{"formula": "In2TeS4", "sg": "I4/m, #87", "case": "(100) slab, 10.9 Å thick film", "xc": "DFT (PBEsol)", "IP [eV]": 6.02}
{"formula": "SrRhF6", "sg": "R-3m, #166", "case": "(11-20) slab, 3.6 Å thick film", "xc": "r2SCAN meta-GGA", "IP [eV]": 7.50}
{"formula": "Rb2PdH4", "sg": "I4/mmm", "case": "(100) surface, 6.0 Å film", "xc": "DFT (PBEsol)", "IP [eV]": 4.53}
{"formula": "Ca2VO4", "case": "(010) thin film, ca. 14 Å thick, in the ordered crystal's own setting", "xc": "HSE12s", "IP [eV]": 5.17}
{"formula": "Pb3Sn2Se2Te3", "sg": "C2/m, #12", "case": "(100) slab, 12.8 Å thick film", "xc": "HSE06 hybrid DFT", "IP [eV]": 4.49}
{"formula": "Li4ZnN2", "sg": "R-3m", "case": "(11-20) surface, 3.6 Å film", "xc": "HSEsol", "IP [eV]": 3.62}
{"formula": "In2BiO5", "sg": "C2/c, #15", "case": "(110) slab, 10.0 Å thick film", "xc": "HSEsol+SOC", "remark": "doubtful: the cells may differ in a second way, such as a distortion that only some of them made, so their differences needn't come from the stated change", "IP [eV]": 7.41}
{"formula": "MgCdO2", "sg": "Pmmn", "case": "(010) surface, 4.5 Å film", "xc": "r2SCAN+D3(BJ)", "IP [eV]": 5.12}